Computed values

Within transition-state theory on ωB97M-V//PBE0-D3(BJ), the gas-phase reaction Nb(NMe2)5 → NbH(NMe2)4 + MeN=CH2 (remark: not checked against measurements; the saddle lies below the separated products) is found to have a decadic logarithm of k∞ in s⁻¹ at a temperature of 200 °C of -3.1, a decadic logarithm of k∞ in s⁻¹ at a temperature of 300 °C of -0.2 and a decadic logarithm of k∞ in s⁻¹ at a temperature of 400 °C of 1.8.
strontium-doped HfO2, monoclinic P21/c polymorph, 6.25% cation-site substitution, 3.12% of O sites vacant as compensation (0 GPa, Hf30Sr2O62 quasirandom supercell, single configuration) was studied in r2SCAN+rVV10, where its average Born effective charge of Sr equals 2.63 e, its average Born effective charge of Hf equals 5.08 e and its average Born effective charge of O equals -2.54 e.
Within HSE06 hybrid DFT, H interstitial in amorphous In-Ga-Zn-O (In:Ga:Zn = 5:1:6) (Fermi energy at E_C, chemical potential set by ½H2) (remark: a learned potential made the glass; not checked against measurements) is found to have a σ(E_f) at the most stable site across samples, q = +1 of 0.15 eV and an inter-sample SD of ΔE_f at the energetically preferred site in the -1 charge state (only the hydride included in the -1 state) of 0.19 eV.
Within r2SCAN+rVV10//rev-vdW-DF2, SiC/t-MoSi2(112) (Si-terminated) (remark: the same calculation in rev-vdW-DF2 missed its lab check; the surface itself rearranges) is found to have an E_f [CH4(g)/SiH4(g)/H2(g) reference] of 1.61 eV.
Within ωB97X-D3(BJ), gaseous CrBr⁻ (septet, anion of: chromium monobromide) (remark: a ground state's spin is unsure) is found to have a net Hirshfeld charge on the Cr atom of -0.44 e, a net Hirshfeld charge on the Br atom of -0.56 e, a Hirshfeld spin population on the Cr atom of 5.89 and a Hirshfeld spin population on the Br atom of 0.11.
the gas-phase dissociative ionization e⁻ + Hf(NMe2)(OH)2 → Hf(NMe2)(OH)⁺ + OH + 2 e⁻ was studied in r2SCAN-D4//ωB97X-D3(BJ) (remark: not checked against measurements), where its thermodynamic threshold (T = 0 K) equals 11.51 eV.
[Al(CH3CH(CH2)CH3)2Cl] adsorbed on the NiAl(110) slab with both Al and Ni in its terminating layer was studied in r2SCAN+rVV10//rev-vdW-DF2 (remark: the same calculation in rev-vdW-DF2 missed its lab check on binding energies), where its ΔG_ads (harmonic approximation, 200 °C, 10 Pa) equals -0.24 eV, its ΔG_ads (harmonic approximation, 300 °C, 10 Pa) equals 0.05 eV and its ΔG_ads (harmonic approximation, 400 °C, 10 Pa) equals 0.34 eV.
Within r2SCAN ΔSCF on r2SCAN+rVV10 geometries, a C atom (bonded to 2 H, C and Zn; one of 2 alike) of intact adsorbed ZnEt2 on bare, unpassivated (100) MgO (coverage = 0.71/nm2) (remark: its lab check passed, but had no case like this) is found to have a C 1s binding energy (referenced to the vacuum level of the adsorbate-free surface, calibrated to one measured line) of 288.07 eV.
An Al atom (bonded to 4 O at 1.77 to 1.82 Å; 2.1 Å from the defect's centre; 2.5 Å into the amorphous Al2O3 from the electrode's outer plane) at an O vacancy (3.9 Å into the amorphous Al2O3 from the electrode's outer plane) in a stack of Mo(110)–amorphous Al2O3–Mo(110) junction with O added at an areal density of 6.2 nm⁻² was studied in PBEsol ΔSCF on r2SCAN geometries (remark: atoms' shifts narrowly missed their lab check; one small model of the interface; the stack has a lower, rebuilt form; includes a wider rearrangement of the stack; the frozen core made Al's shifts 12% off in test molecules), where its E_B(Al 2p, with defect) − E_B(Al 2p, same atom without defect) equals 0.31 eV, its Al 2p chemical shift due to initial-state effects, relative to the same atom in the defect-free system equals 0.62 eV and its final-state (screening) contribution to the Al 2p binding energy shift relative to the same atom in the defect-free structure equals -0.31 eV.
Within PBEsol on r2SCAN+rVV10 geometries, an m-Hf0.5Zr0.5O2 (-111) slab in vacuum (P21/c, 6 cation layers) (Hf and Zr in alternate planes, bare, doped with 2 La for Hf and 1 O vacancy per 44 Å² cell, dopants in the second cation layer) (remark: not checked against measurements; includes a move of the O vacancy to the surface) is found to have a dopant solution energy (source: hexagonal La2O3, sink: monoclinic HfO2) of 0.528 eV per La and a change in vacuum-level discontinuity on dopant incorporation (surface near the dopants minus remote surface) of -0.07 eV.
Si(OEt)4 adsorbed on β-Si3N4(0001) with 6.0 OH and 6.0 NH per nm² (coverage 0.67 per nm², intact) was studied in r2SCAN+rVV10 (remark: the surface is metastable, as it has a lower form), where its shortest H-bond distance r(H···O), surface-donated equals 1.80 Å and its largest change in carbon-oxygen bond length on adsorption equals 0.019 Å.
Within rev-vdW-DF2, the reaction MoNCl3* → MoCl3* + N* on Mo/N-terminated β-Mo2N(001) (remark: this method missed its lab check; a lower path, on which other bonds change too, may exist; a much lower path may exist) is found to have an E_TS − E_IS, with the adsorbed reactant as initial state of 1.72 eV.
Within binary-encounter-Bethe (BEB) theory on Hartree-Fock orbitals with an ωB97M-V threshold, gaseous MnBr(CO)3 (name: bromotricarbonylmanganese) (remark: not checked against measurements; its ionization threshold is unsure; Hartree-Fock's electronic state may differ from DFT's) is found to have a total electron-impact ionization cross section at 10 eV of 0.0866 Å², a total electron-impact ionization cross section at 12 eV of 0.621 Å², a total electron-impact ionization cross section at 15 eV of 1.82 Å², a total electron-impact ionization cross section at 20 eV of 3.90 Å², a total electron-impact ionization cross section at 30 eV of 8.09 Å² and a total electron-impact ionization cross section at 50 eV of 12.2 Å².
S at the Σ9 (221)[1-10] symmetric tilt grain boundary in fcc Ir (substituting for Ir, 2.25 solute atoms per nm²) was studied in r2SCAN meta-GGA, where its closest S-Ir approach equals 2.27 Å, its Q_Bader of solute S equals -0.19 e and its extra boundary-normal displacement of the grains compared with the clean boundary (positive = expansion) equals 0.03 Å.
Within HSE06 on r2SCAN+rVV10 geometries, antipolar orthorhombic (Pbca) ZrO2 with Si on 6.25% of the cation sites, with the dopants filling adjacent cation planes in turn, normal to the polar phase's c axis (Zr30Si2O64 supercell, zero stress) (remark: not checked against measurements) is found to have an energy difference from the polar Pca2_1 phase, E − E(Pca2_1) of 2.4 meV per formula unit.
a regular Si-Si bond with added Cl near the interface of SiO2 on Si(001) (model 2) (1.9 Å into the Si from interface 1) was studied in r2SCAN meta-GGA (remark: one site in one model; the defect moves or rebonds away from this site; includes a wider rearrangement of the stack; not checked against measurements), where its binding energy E_b referenced to an isolated Cl atom, positive for a bound state, with the defect charge unchanged at +1 equals 3.58 eV and its E_b vs. free Cl atom (E_F = E_V of Si, positive if bound) equals 2.02 eV.